- AsGePSnZn (space group P1), +2% equibiaxial strain in (001): PET-OMAD-S (machine-learned potential) mean atomic volume 22.0 A^3/atom
- In4IrPt3Sr2 (space group P-4m2): HSE mean atomic volume 23.0 A^3/atom